compound; symmetry; system; method; separation between the magnesium atom and each of its 4 nearest germanium atoms [Å]; stretching force constant between magnesium and each of its 4 nearest germanium atoms [eV/Å²]
diamond-cubic germanium; Fd-3m, no. 227; Mg on a lattice site, net charge -2 e; HSE06 hybrid DFT; 2.50; 6.6